Computed values

compound  symmetry  system  method  remark  result
Au1 Ba1 La1 Te3  P2<sub>1</sub>/m  neutral Ba-on-La antisite defect (BaLa), 24-atom cell  HSE06  -  theoretical E<sub>gap</sub> (HOMO-LUMO) 0.000 eV
rock salt burnt lime  Fm-3m  Ge-on-O substitution (GeO), 12.5% Ge  r2SCAN0  -  theoretical E<sub>gap</sub> (HOMO-LUMO) 0.000 eV; net magnetic moment of the simulation cell (spin only) 2 μB; largest atomic spin magnetic moment 0.770 μB
Ag1 Hg2 In1 Te4  I-42m  Sb-on-Te substitution (SbTe), 1 in 16  r²SCAN  -  theoretical E<sub>gap</sub> (HOMO-LUMO) 0.000 eV
Al1 Ga1 Sb2  C222  neutral vacant Sb site (VSb) (site 1 of 2), 24-atom cell  PBEsol  doubtful: the moment doesn't fit the electron count, so bands are partly filled on this k-mesh  theoretical E<sub>gap</sub> (HOMO-LUMO) 0.000 eV
HP3-silicon(IV) sulfide  -  Re-on-Si substitution (ReSi), 1 in 8  HSE06  -  theoretical E<sub>gap</sub> (HOMO-LUMO) 1.651 eV; net magnetic moment of the simulation cell (spin only) 1 μB; largest atomic spin magnetic moment 0.485 μB
chalcopyrite CuBSe<sub>2</sub>  -  Pd-on-Cu substitution (PdCu), 10% Pd  DD-RSH-CAM  -  theoretical E<sub>gap</sub> (HOMO-LUMO) 1.484 eV; net magnetic moment of the simulation cell (spin only) 1 μB; largest atomic spin magnetic moment 0.580 μB
magnesium metavanadate (MgV<sub>2</sub>O<sub>6</sub>)  C2/c  In-on-Mg substitution (In<sub>Mg</sub>), 1 in 4  LC-ωPBE  doubtful: the k-mesh, or the interpolation on it, may be too coarse  theoretical E<sub>gap</sub> (HOMO-LUMO) 2.356 eV
Ga6 Ge5  R-3c  neutral interstitial Ga (Ga<sub>i</sub>), 44-atom cell  LDA  -  theoretical E<sub>gap</sub> (HOMO-LUMO) 0.000 eV
zirconium triselenide (ZrSe<sub>3</sub>)  P2<sub>1</sub>/m  Al-on-Se substitution (AlSe) (site 2 of 3), 1 in 24  LDA  -  theoretical E<sub>gap</sub> (HOMO-LUMO) 0.000 eV
Mg1 O4 Zn3  Pmc2<sub>1</sub>  N-on-O substitution (NO) (site 3 of 4), 1 in 16  HSE06  -  theoretical E<sub>gap</sub> (HOMO-LUMO) 1.521 eV; net magnetic moment of the simulation cell (spin only) 1 μB; largest atomic spin magnetic moment 0.529 μB
Ca1 F4 Pd1  I4/mcm  -  r2SCAN0  -  theoretical E<sub>gap</sub> (HOMO-LUMO) 4.558 eV
Sn8GeSi7  P-4  -  rev-vdW-DF2  -  theoretical E<sub>gap</sub> (HOMO-LUMO) 0.170 eV
As2 Cd1 Cu1 La1  P3m1  -  WC  -  theoretical E<sub>gap</sub> (HOMO-LUMO) 0.103 eV
pilsenite (Bi<sub>4</sub>Te<sub>3</sub>)  R-3m  Y-on-Bi substitution (YBi) (6-fold site), 1 in 16  r2SCAN+D3(BJ)-ATM  -  theoretical E<sub>gap</sub> (HOMO-LUMO) 0.101 eV
Bi1 In1 O4  P2/c  neutral In-on-Bi antisite defect (InBi), 24-atom cell  LAK  -  theoretical E<sub>gap</sub> (HOMO-LUMO) 0.723 eV
Hg2SnGeAs4  I-4  -  HSE06  -  theoretical E<sub>gap</sub> (HOMO-LUMO) 0.030 eV
BaCu2O2  I41/amd  Na substituting for Ba, 1 in 6  HSE06  -  theoretical E<sub>gap</sub> (HOMO-LUMO) 0.000 eV
chalcopyrite silver indium ditelluride  -  -  SOGGA  -  theoretical E<sub>gap</sub> (HOMO-LUMO) 0.127 eV
S2 Se4 Sn2 Ti1  P-3m1  Sc-on-Ti substitution (ScTi), 1 in 4  rMS-RPBEl  doubtful: the moment doesn't fit the electron count, so bands are partly filled on this k-mesh  theoretical E<sub>gap</sub> (HOMO-LUMO) 0.000 eV
Ba2 O5 W1  Pnma  Ru-on-W substitution (RuW), 1 in 4  HSE06  -  theoretical E<sub>gap</sub> (HOMO-LUMO) 1.790 eV; net magnetic moment of the simulation cell (spin only) 2 μB; largest atomic spin magnetic moment 1.077 μB
Ag2GeS2Te  Imm2  Cd substituting for Ag, 25% Cd  r2SCAN+SOC  -  theoretical E<sub>gap</sub> (HOMO-LUMO) 0.000 eV
Ga1 In1 Se3  P2<sub>1</sub>/m  Mg-on-In substitution (MgIn), 1 in 8  HSE06+D3(BJ)  -  theoretical E<sub>gap</sub> (HOMO-LUMO) 0.000 eV
SrCa2PbTe4  P2/m  neutral H interstitial, 32-atom cell  HSE12s  -  theoretical E<sub>gap</sub> (HOMO-LUMO) 0.975 eV; net magnetic moment of the simulation cell (spin only) 1 μB; largest atomic spin magnetic moment 0.260 μB
Hf1 S7 Se1 Sn3  Cm  neutral Se-on-S antisite defect (SeS) (site 2 of 7), 24-atom cell  LDA  -  theoretical E<sub>gap</sub> (HOMO-LUMO) 0.057 eV